Simulation summary

We ran TPSS on Ni3AgSn2Bi [Cm] and found that its density of states N(E) averaged over approximately EF ± 0.2 eV is 0.524 states/eV per atom. We ran GGA-PBEsol on Au1 Pd1 Zn2 [P4/mmm] and found that its bulk modulus is 154 GPa. We ran PET-MAD-S 1.6 (machine-learned potential) on Au2 Cd1 S4 Si1 [I-42m] and found that its volume per atom is 21.9 Å3/atom. We ran MACE-MPA-0 (machine-learned potential) on Co1 Ru2 Y2 [Immm] and found that its shear modulus (VRH average) is 32.63 GPa, its Hill-averaged Young's modulus is 89.06 GPa, its Poisson's ratio (Voigt–Reuss–Hill average) is 0.365, its longitudinal wave speed cL in a polycrystal is 4.559 km s⁻¹, its transverse sound velocity vt of the polycrystalline aggregate is 2.102 km s⁻¹ and its Debye temperature ΘD from the average sound velocity is 260.9 K. We ran HSE on As1 Li1 S1 Se1 [Cm] (-0.5% biaxial strain in the (100) plane) and found that its largest S–ligand distance in the first coordination shell is 2.176 Å. When Rb1 Sb1 Te2 [R3m] is calculated with PET-OMat-S (machine-learned potential) (remark: without LO-TO splitting), the highest-frequency Γ mode without LO–TO splitting is 147 cm^-1. We ran LDA on Ge2 Hg1 S4 Sn1 [Cmmm] (remark: doubtful: it includes the strain energy of another functional's geometry) and found that its ΔEf is -0.31 eV atom⁻¹. We ran vdW-DF3-opt2 on Au5 Pb1 Zn4 [P4/mmm] (on the lattice of Au5Zn4Ge) and found that its density of states N(E) averaged over approximately EF ± 0.2 eV is 0.264 states/eV per atom. We ran r²SCAN on Al2 N2 Nb1 V3 [P3m1] (+3% biaxial strain in the (11-20) plane, other dimensions held) and found that its computed E_gap is 0.00 eV. When Pd5Zn [C2/m] is calculated with HSE, the density of states N(E) averaged over approximately EF ± 0.2 eV is 0.790 states/eV per atom. We ran DD-RSH-CAM on SbNS2Cl6 [Immm] (at 4 GPa) and found that its computed lowest direct bandgap is 3.143 eV. We ran r²SCAN on BaNaBiTe3 [P21/m] and found that its me* is 0.29 m_0. We ran GGA-PBEsol on Ag3 Co2 Cu3 [Amm2] and found that its density of states N(E) averaged over approximately EF ± 0.2 eV is 1.014 states/eV per atom, its spin polarisation of the electronic states near the Fermi level is -70.86 % and its max. atomic spin moment ms is 1.542 μB. We ran HSE on Au1 Sc1 Sn1 [Pnma] and found that its computed E_gap is 0.00 eV. We ran LAK on C2 Hf1 V2 [Immm] (remark: doubtful: it includes the strain energy of another functional's geometry) and found that its ΔEf is -0.73 eV atom⁻¹. We ran r²SCAN on IrNi8 [I4/mmm] and found that its ΔEf is 0.01 eV atom⁻¹. When Cd5BeS3Se3 [P3m1] is calculated with HSE06@PBE, the computed lowest direct bandgap is 1.588 eV. When Fe5Pt4Ni [P4/mmm] is calculated with r²SCAN, the net magnetization is 1.77 Bohr magnetons per atom. We ran HSE on Al4 Ca2 Cu1 Pt1 [Amm2] and found that its density of states N(E) averaged over approximately EF ± 0.2 eV is 0.342 states/eV per atom. When Ca2 Ir4 Sn3 Zn1 [P-4m2] is calculated with PET-OMAD-S (machine-learned potential), the C44 is 24.53 GPa, the Poisson's ratio (Voigt–Reuss–Hill average) is 0.404, the longitudinal wave speed cL in a polycrystal is 3.745 km s⁻¹, the transverse sound velocity vt of the polycrystalline aggregate is 1.503 km s⁻¹ and the Debye temperature ΘD from the average sound velocity is 186.3 K. When Cs2 F6 Na1 Zn1 [Fm-3m] is calculated with PET-MAD-S 1.6 (machine-learned potential), the shear modulus (VRH average) is 18.31 GPa, the Hill-averaged Young's modulus is 47.52 GPa, the Poisson's ratio (Voigt–Reuss–Hill average) is 0.297, the longitudinal wave speed cL in a polycrystal is 3.656 km s⁻¹, the transverse sound velocity vt of the polycrystalline aggregate is 1.963 km s⁻¹ and the Debye temperature ΘD from the average sound velocity is 257.1 K. We ran MS-PBEl on Cr1 Pd2 Zn6 [C2/m] and found that its density of states N(E) averaged over approximately EF ± 0.2 eV is 0.345 states/eV per atom, its spin polarisation of the electronic states near the Fermi level is 15.77 % and its max. atomic spin moment ms is 3.612 μB. When Au2 Co1 In2 [P3m1] is calculated with WC, the net magnetization is 0.18 Bohr magnetons per atom. We ran SevenNet-0+D3(BJ) (machine-learned potential) on N3 Nb1 Sr3 [Cmcm] and found that its ΔEf is -0.97 eV atom⁻¹.